First-principles data

| Formula | System | Theory | Remark | ⁷¹Ga quadrupolar coupling constant C_Q [MHz] |
|---|---|---|---|---|
| amorphous In-Ga oxide (In:Ga = 1:5) | Ga atom (bonded to 4 O; 3.73 Å from the defect) at an O vacancy holding two H (charge +2; as one H on metal and a hydroxyl; the missing O was bonded to 1 In and 2 Ga; nearest metals Ga at 1.8 Å, Ga at 1.9 Å, In at 2.5 Å, Ga at 3.2 Å and Ga at 3.6 Å) | HSE06 on r²SCAN geometries | such values missed their lab check; a learned potential made the glass | 25.5 |